Calculated properties

FeGaO6Rh2 (Pc)
functional: r2SCAN+U with independent particles and r2SCAN+U's gap
polarization anisotropy of the absorption onset: 0.03 eV
ion-clamped dielectric constant within the independent-particle approximation (IPA): 8.79
abs. coeff. (589 nm): 16.94 per μm
maximum theoretical power conversion efficiency (PCE) of a solar absorber layer 50 nm thick: 22.2 %

HgO5Si2 (Pbcn)
functional: r2SCAN0
calculated band gap: 6.32 eV

F3FeOZn (P2_1/m)
functional: r2SCAN+U
atomic volume: 11.7 A^3/atom

BaTe (Fm-3m), temperature: 300, grain: 50
functional: Boltzmann equation in PET-MAD, on a structure that the potential relaxed and DFT didn't
orientationally averaged lattice thermal conductivity κ_lat with grain-boundary scattering (d = 50 nm, T = 300 K, ML potential, BTE): 4.46 W/m-K

ZnTi4N5 (I4/m)
functional: anisotropic Eliashberg theory in r2SCAN
superconducting transition temperature from anisotropic Eliashberg theory with the r2SCAN functional: 6.3 K

ordered Cs0.5Na0.5GdS2 (R-3m)
functional: HSE06
calculated direct band gap: 3.10 eV

Ga6N5 (P3m1)
functional: r2SCAN, for the best-conducting or the mean polarisation
ħω at interband Im ε = 1 (best-conducting or mean polarization): 0.56 eV
lowest plasmon energy for the most conductive or the average polarisation: 1.94 eV

Cr2F5 (C2/c)
functional: r2SCAN+U
shear modulus G: 33 GPa
Young's modulus: 81 GPa

In8O11Sc2(121) (I4/m)
functional: r2SCAN
surface energy σ: 0.70 J m-2

MgO6Ru2 (P4_2/mnm)
functional: HSE06
phonon MFP at 50% of cumulative κL at 300 K from the HSE06 Boltzmann transport equation: 87.6 nm
proportion of heat-carrying phonon scattering due to 4-phonon interactions at 300 K (Peierls-Boltzmann equation, HSE06 hybrid functional): 3.0 %

Gd2O12W3 (Pbcn)
functional: r2SCAN, with HSE06's ε∞
total (electronic + ionic) dielectric constant: 6.3

BeSc2Tc(100) (Fm-3m)
functional: r2SCAN
surface energy σ: 1.36 J m-2

rock-salt TeY (Fm-3m)
functional: r2SCAN+rVV10
heat of formation: -1.53 eV/atom

Rb10Ca2O7 (P1)
functional: r2SCAN
magnetization M: 0.00 μB/atom

LaTeCl (P4/nmm)
functional: HSE06
heat of formation: -2.22 eV/atom

Mg2O6SbY (C2/m)
functional: r2SCAN
theoretical density: 4.61 g/cm³
energy relative to the most stable decomposition products: 98 meV/atom
cohesive energy per atom: 5.40 eV/atom

H3NiTi (Cmcm)
functional: r2SCAN
root mean square Fermi velocity: 3.21 10⁵ m/s
plasma frequency ωp along a: 3.78 eV
ħω_p,b: 3.24 eV
unscreened plasma frequency along c: 3.66 eV

PdS2 (R-3m)
functional: r2SCAN+rVV10
magnetization M: 0.00 μB/atom

C3SiTi4 (R-3m)
functional: r2SCAN
atomic volume: 11.5 A^3/atom

LiTaWO6 (R3)
functional: HSE06
calculated band gap: 4.45 eV

Be4MgSe5 (I-4)
functional: r2SCAN+rVV10
atomic volume: 18.6 A^3/atom

ordered Hg0.25Cd0.75Se (I-42m), temperature: 300
functional: r2SCAN+rVV10
c-axis κ_lat at 300 K from first-principles Boltzmann transport (r²SCAN): 1.10 W/m-K

Al5Ta2Zn(001) (P4/mmm)
functional: r2SCAN
surface energy σ: 2.14 J m-2

LiNi3O4 (Pm-3m)
functional: r2SCAN+U
bulk modulus K: 197 GPa